r²SCAN+rVV10 gives the reaction Si2H6(g) + H* → SiH3* + SiH4(g) (exchange with a surface group; the molecule's Si atom gives one of its own H atoms to the leaving group, and takes the surface's) at a surface Sn atom next to Ge on hydrogen-terminated Ge(001)-2×1 surface (slab model with a 2.56 nm² lateral cell) a lower bound on the transition state's imaginary frequency of 41 cm-1.
r²SCAN on HSE06 geometries gives the magnesium–magnesium complex (Mg$_\text{Si}$–Mg$_\text{Si}$) in alpha-quartz O$_{2}$Si (P3$_{2}$21, #154) (charge -1, spin 1/2, about C1 symmetry, nucleus: Si with 4 O at 1.60 to 1.61 Å, 6.6 Å from the atom with the most spin) (remark: the isotropic part lacks core polarization) an isotropic ²⁹Si hyperfine coupling a of -0.88 MHz and an axial ²⁹Si hyperfine coupling b (A∥ = a + 2b) of -0.11 MHz.
ωB97M-V/C-PCM//B3LYP-D4 predicts that the reaction of ClO⁻ with Si(OH)$_{2}$-Si in aqueous solution (Si-Si bond oxidation, (100)-like edge of a Si10 cage cluster capped with H) (one-step oxidation, [etchant] = 1 M, 3 extra explicit H2O) (remark: this method missed its lab check) has a Gibbs energy of the reactant complex relative to the separated reactants (25 °C) of 12.1 kJ/mol, a Gibbs energy of the transition state relative to the separated reactants (2 Si-O bonds form, Si-Si breaks and O-Cl breaks, 25 °C) of 30.1 kJ/mol and a Gibbs energy of the product complex relative to the separated reactants (25 °C) of -494.6 kJ/mol.
HSE06 on r²SCAN+rVV10 geometries gives tetragonal (P42/nmc) HfO2 with Tm on 6.25% of the cation sites and compensating vacancies on 1.56% of the O sites (stress-free, one quasi-random Hf30Tm2O63 cell) (remark: not checked against measurements; 4f levels left out) a highest filled level relative to the polar Pca21 phase's (aligned at the anions) of -0.09 eV and a lowest empty level relative to the polar Pca21 phase's (aligned at the anions) of 1.02 eV.
DFT (r2SCAN) predicts that the Co_Cu-O_i pair in Cu (Fm$\bar{3}$m, #225) (1.91 Å pair in a 108-site cell, 4 host atoms common to both first shells, O–Cu coordination number 5) (remark: not checked against measurements; a lower filling of the d orbitals may be missing) has a binding energy (positive if they attract) of 0.199 eV.
DFT (r2SCAN) gives an O atom (bonded to 1 In, 1 Ga and 1 Zn at 1.84 to 2.14 Å) in amorphous oxide with a metal composition of In:Ga:Zn = 2:1:2 (quenched, defect-free, sample ID 7) (remark: such values missed their lab check; a learned potential made the glass) a quadrupole coupling C_Q of ¹⁷O of 4.26 MHz and a field-gradient asymmetry η of 0.63.
dielectric-dependent range-separated hybrid r²SCAN predicts that a freestanding hexagonal BN monolayer with one B atom replaced by Si and one H atom adsorbed next to it (remark: a charge is only barely stable) has a most stable charge with Fermi level in mid gap of 0.00 e, a highest stable charge of 1 e and a lowest stable charge of 0.00 e.
PBEsol ΔSCF on r²SCAN+rVV10 geometries gives an Al atom (bonded to 3 N, and to 3 O of the surface) of intact adsorbed Al(NMe2)3 on bare α-Al2O3(0001) (coverage 0.73 per nm²) (remark: its lab check passed, but had no case like this; partly dissociated, with a bond stretched by over 18%) a core-level Al 2p3/2 binding-energy shift (relative to the substrate's own line) of 1.07 eV.
r²SCAN + one-dimensional multiphonon theory with HSE06 coupling predicts that hafnium-site lanthanum (La$_\text{Hf}$) in ferroelectric orthorhombic HfO$_{2}$ (μ$_{tot}$(q = 0) = 1 μB, μ$_{tot}$(q = -1) = 0 μB) (remark: the same atoms are lower as another defect; from an extrapolated curve; near or past the s-wave limit, so it only shows fast capture; such values missed their lab check badly, and real capture can be far faster) has a direct multiphonon capture cross-section at 300 K (hole capture at charge -1) of 4.2e-15 cm².
RPBE on rescaled PBEsol geometries predicts that adsorbed N* on the (111) facet of Rh (Fm$\bar{3}$m, #225) (unreconstructed stepped (332) surface with 12.3 Å wide terraces separated by close-packed, {111}-microfaceted B steps, one N every 8.0 Å along the step direction) (remark: the same calculation in r2SCAN+rVV10 missed its lab check; a single point with large forces left, so relaxing it would change the energy) has a binding energy to the step (from its best terrace site to its best step site, positive if it gathers at steps) of -0.06 eV, a change in the step energy per length (on moving the N from the terrace to the step) of 7 meV/Å, a log10 of the ratio of its best step site's occupancy to its best terrace site's (dilute Boltzmann estimate at 25 °C) of -1.0, a log10 of the ratio of its best step site's occupancy to its best terrace site's (dilute Boltzmann estimate at 200 °C) of -0.6 and a log10 of the ratio of its best step site's occupancy to its best terrace site's (dilute Boltzmann estimate at 400 °C) of -0.4.
ωB97M-V on a saddle from the learned potential OrbMol-v2 predicts that the gas-phase abstraction NbH3Cp2 + O → NbH2Cp2 + OH (remark: not checked against measurements; DFT didn't confirm this saddle) has a transition-state electronic energy relative to the separated reactants (triplet path) of -6.3 kJ/mol.
PBEsol on HSE06 geometries predicts that the yttrium–vacancy complex (Y$_\text{Hf}$–V$_\text{O}$) in ordered Hf$_{0.5}$Zr$_{0.5}$O$_{2}$ (Pc, #7) (polar orthorhombic phase, Hf and Zr in alternate (001) planes, charge 0, spin 1/2, on the O site with 2 Hf and 1 Zr at a mean 2.11 Å, about C1 symmetry, nucleus: Zr with 6 O at 2.03 to 2.22 Å, with the most spin) (remark: the isotropic part is numerically unsure by about 3 MHz; the isotropic part lacks core polarization) has an isotropic ⁹¹Zr hyperfine coupling a of -86.0 MHz.
r²SCAN+rVV10 predicts that single Y atom on freestanding 1T-PtSe$_{2}$ monolayer with two Se vacancies at nearest sites on opposite faces (relaxed adsorption geometry) (remark: this method missed its lab check) has a distance from the sheet's mid-plane of 1.49 Å.
DFT (r2SCAN) gives an O atom (neighbours Ga at 1.85 Å (which has 4 O), In at 2.10 Å (6 O), In at 2.18 Å (3 O); 3.72 Å from the defect) at an O vacancy holding one H (charge 0; as H on metal; the missing O was bonded to 1 In, 1 Ga and 1 Zn; nearest metals In at 2.1 Å, Zn at 2.1 Å, Ga at 3.0 Å, Ga at 3.5 Å and Zn at 3.7 Å) in low-density non-crystalline InGaZnO$_{4}$ (mass density 4.75 g/cm³) (remark: a learned potential made the glass; this form is never the stable one in HSE06) a net s spin on the atom (in its PAW sphere) of 0.008 electrons and a net p spin on the atom (in its PAW sphere) of 0.052 electrons.
r²SCAN+rVV10 gives antipolar orthorhombic (Pbca) Hf$_{0.5}$Zr$_{0.5}$O$_{2}$ doped with 12.5 cat.% Tm, charge-compensated by oxygen vacancies on 3.12% of the O sites (fully relaxed Hf$_{14}$Zr$_{14}$Tm$_{4}$O$_{62}$ supercell, one special quasi-random structure) (remark: not checked against measurements) an energy relative to the polar Pca21 phase of -2.5 meV per formula unit.
PBEsol ΔSCF on r²SCAN geometries predicts that the germanium–scandium complex (Ge$_\text{Al}$–Sc$_\text{Al}$) in wurtzite AlN (P6$_{3}$mc, #186) (charge +1, atom: Sc with 4 N at 2.03 to 2.08 Å, part of the defect) (remark: such values missed their lab check, which had only other elements) has a core-level Sc 2p binding-energy shift (relative to Sc on Al's site at charge 0) of 0.56 eV.
r²SCAN+rVV10 with HSE06 band edges predicts that an interstitial platinum atom (Pt$_\text{i}$) in 1T-HfS$_{2}$ (remark: a lower state may be missing; a further charge may be stable) has a lowest stable charge of 0.00 e.
transition-state theory on r²SCAN+rVV10 predicts that the reaction AsH2C(CH3)3(g) + CH3* → AsHC(CH3)3* + CH4(g) (exchange with a surface group; the molecule's H atom bonds to the surface group's C atom, and the rest of the molecule stays on the surface) at a surface Ga atom at the trench's edge on β2(2×4) GaAs (001) slab with an otherwise bare surface (neighbouring As capped by H, 2.55 nm² simulation cell) (remark: not checked against measurements) has a log10 of the rate constant of crossing the barrier in s⁻¹ (from the adsorbed state, 400 °C) of 1.5, a log10 of the rate constant of crossing the barrier in s⁻¹ (from the adsorbed state, 550 °C) of 3.5 and a log10 of the rate constant of crossing the barrier in s⁻¹ (from the adsorbed state, 700 °C) of 4.9.
r²SCAN+rVV10 predicts that 4-atom Nb cluster on clean Ge(100), p(2×2) asymmetric-dimer reconstruction (most stable 3D or vertical isomer) (remark: may include a change of the surface itself; an atom lies within the surface) has a shortest Nb-Nb distance within the cluster of 2.47 Å, a shortest distance to a surface Ge atom of 2.48 Å, a net Bader charge on the cluster of 3.16 e, a net Hirshfeld spin moment on the cluster of 0.0 μB and an adhesion energy against the free cluster frozen in this shape (positive if bound) of 14.12 eV.
hybrid DFT (HSE06) predicts that an Al vacancy near the SiO$_{2}$/Al$_{0.25}$Ga$_{0.75}$N interface, polar faces of Al$_{0.25}$Ga$_{0.75}$N (0.6 Å into the Al0.25Ga0.75N from interface 1, the metal face, (0001), of Al0.25Ga0.75N against SiO2, at a site bonded to 3 N + 1 O) (remark: one site in one model; includes a wider rearrangement of the stack; this method missed its lab check) has a transition level above valence band of Al0.25Ga0.75N (+2/-1) of 1.68 eV, a transition level below conduction band of Al0.25Ga0.75N (+2/-1) of 2.04 eV, a transition level above valence band of amorphous SiO2 (+2/-1) of 2.66 eV and a transition level below conduction band of amorphous SiO2 (+2/-1) of 4.81 eV.
r²SCAN+rVV10//rev-vdW-DF2 gives the elementary step CH$_{2}$CCH$_{2}$* + O* → CH$_{2}$CCH* + OH* on Pt(111) (remark: not checked against measurements) a reaction energy (each species adsorbed separately) of 0.07 eV.
RPBE predicts that carbon at the sigma-3 (110) CSL twist boundary of body-centred cubic W (area per solute atom of 0.85 nm²) (remark: only its sign in r2SCAN was checked against measurements) has a Rice-Wang change in the work of separation per solute atom (negative if embrittling) (solute at its most stable site on either fracture surface) of -0.72 eV.
LAK on r²SCAN geometries gives Si3Ge (P-4m2) with O on 6.25% of the Ge sites (7.5×10²⁰ cm⁻³) (ordered alloy, periodic array of neutral dopants, at the undoped r2SCAN lattice, site symmetry mm2, no spin-orbit coupling) (remark: not checked against measurements) a dopant scattering potential for electrons (rms matrix element times cell volume, between states 0.57 Å⁻¹ apart and 0.21 eV from the band edge) of 8 eV Å³.
PBE0-D3(BJ)//ωB97X-D3(BJ) predicts that the gas-phase dissociative electron ionization TiCl$_{3}$(hmds) + e⁻ → TiCl$_{3}$⁺ + hmds + 2 e⁻ (hmds: bis(trimethylsilyl)amido) (remark: not checked against measurements) has a thermochemical threshold energy at 0 K of 12.65 eV.